Relaxed structures from a DFT study of F on O's site next to Y on Zr's site in ZrO2 (P21/c); on the O site with 3 Zr at 2.05 to 2.16 Å

They can include metastable forms, forms that only their symmetry keeps from distorting, and reference structures, such as a clean host or a free molecule. Many lattices were held, and may come from another functional. Learned potentials proposed many of the starting structures, and made any amorphous part.

A supercell with the defect (1 F, 95 O, 1 Y and 47 Zr atoms), relaxed in r2SCAN:
144
Lattice="-4.2917 -10.4497 -5.2508 4.2917 -10.4497 5.2508 -11.1685 5.2249 5.2802" pbc="T T T"
Zr -3.382 -10.224 -3.726
O -4.965 -9.122 -2.726
O -4.491 -11.807 -2.475
O -4.492 -6.579 -2.509
O -2.622 -14.783 -1.823
O -7.777 -9.571 -1.826
O -2.618 -9.551 -1.829
O -2.628 -4.292 -1.83
Zr -6.056 -10.668 -1.512
Zr -6.088 -5.484 -1.527
Zr -3.811 -13.289 -1.077
Zr -8.981 -8.07 -1.089
Zr -3.823 -8.06 -1.097
O -2.093 -17.401 -0.799
O -7.25 -12.169 -0.798
O -2.113 -12.16 -0.787
O -7.261 -6.97 -0.791
O -12.418 -6.935 -0.771
O -2.116 -6.932 -0.793
O -0.158 -19.54 -0.05
O -5.392 -14.409 -0.105
O -0.246 -14.391 -0.116
O -10.551 -9.181 -0.098
O -5.398 -9.186 -0.108
O -0.236 -9.172 -0.123
O -10.532 -3.954 -0.096
O -5.422 -3.977 -0.117
O -0.264 -3.947 -0.11
O -4.92 -11.723 0.138
O -10.071 -6.502 0.139
O -4.922 -6.501 0.121
O -3.054 -13.962 0.815
O -8.204 -8.738 0.81
O -3.063 -8.73 0.803
O -13.299 -3.53 0.827
O -8.206 -3.498 0.823
O -3.058 -3.505 0.774
Zr -1.32 -18.074 1.101
Zr -6.489 -12.843 1.118
Zr -1.339 -12.84 1.098
Zr -11.647 -7.619 1.127
Zr -6.489 -7.624 1.117
Zr -1.341 -7.621 1.105
Zr -11.626 -2.39 1.14
Zr -6.503 -2.383 1.127
Zr -1.302 -2.446 1.182
Zr -4.26 -15.461 1.538
Zr 0.912 -15.449 1.516
Zr -9.402 -10.23 1.547
Zr -4.251 -10.234 1.534
Zr 0.902 -10.23 1.517
Zr -9.401 -5.008 1.541
Zr -4.243 -5.014 1.532
Zr 0.921 -5.02 1.521
Zr -4.24 0.212 1.525
O -2.548 -16.58 1.832
O -7.688 -11.351 1.847
O -2.539 -11.347 1.834
O -7.68 -6.114 1.828
O -2.534 -6.122 1.84
O -7.689 -0.884 1.842
O -2.514 -0.908 1.791
O -12.847 -6.133 1.865
O -0.697 -14.357 2.514
O -5.821 -14.328 2.525
O -10.976 -9.1 2.534
O -5.823 -9.106 2.521
O -0.733 -9.112 2.495
O -10.965 -3.884 2.537
O -5.811 -3.882 2.509
O -0.665 -3.893 2.527
O -5.82 1.338 2.521
O -0.204 -11.824 2.749
O -5.34 -6.567 2.746
O -0.197 -6.566 2.75
O -5.344 -17.023 2.767
O -10.492 -11.762 2.774
O -5.347 -11.789 2.764
O -10.499 -6.561 2.764
O -10.501 -1.338 2.777
O -5.35 -1.339 2.753
O -8.622 -14.777 3.446
O -3.493 -14.793 3.445
O -3.494 -9.567 3.444
O 1.557 -9.552 3.401
O -8.628 -9.55 3.434
O -8.628 -4.328 3.44
O -3.472 -4.325 3.422
O -8.64 0.904 3.444
Zr -6.91 -10.659 3.747
Zr -1.768 -10.661 3.731
Zr -1.771 -5.457 3.749
Zr -6.914 -5.443 3.737
Zr -6.922 -0.212 3.744
Zr -6.918 -15.892 3.754
Zr -12.067 -10.666 3.765
Zr -12.069 -5.444 3.756
Zr -12.08 -0.216 3.759
Zr 0.346 -13.353 4.137
Zr -9.796 -13.255 4.18
Zr -4.678 -13.278 4.165
Zr -9.829 -8.054 4.169
Zr -4.684 -8.055 4.161
Zr 0.461 -8.056 4.15
Zr -9.827 -2.834 4.174
Zr -4.677 -2.831 4.154
Zr -9.844 2.404 4.166
F 2.127 -12.221 4.447
O -8.105 -6.952 4.447
O -2.952 -12.178 4.462
O -8.101 -12.147 4.493
O -2.964 -6.95 4.463
O -8.115 -1.711 4.468
O -1.101 -9.189 5.149
O -6.245 -3.951 5.133
O -6.248 -9.178 5.151
O -10.92 -11.689 5.397
O -5.763 -11.716 5.394
O -0.61 -11.741 5.371
O -10.945 -6.496 5.387
O -5.772 -6.487 5.36
O -0.636 -6.496 5.388
O -10.932 -1.267 5.398
O -5.77 -1.269 5.383
O -10.973 3.91 5.446
O 1.254 -8.745 6.05
O -3.899 -3.51 6.048
O -9.057 -8.756 6.05
O -3.918 -8.724 6.069
O -9.052 -3.512 6.072
O -9.07 1.708 6.073
Zr -7.347 -7.606 6.37
Zr -2.198 -7.624 6.375
Zr -7.334 -2.383 6.367
Zr -5.12 -10.219 6.797
Zr -5.092 -5.012 6.779
O -8.556 -11.351 7.12
O -8.598 -6.175 7.056
O -3.366 -6.104 7.087
O -8.543 -0.897 7.106
O -6.608 -3.819 7.749
O -6.705 -9.119 7.788
O -6.131 -6.608 7.959
Y -7.729 -5.347 8.98
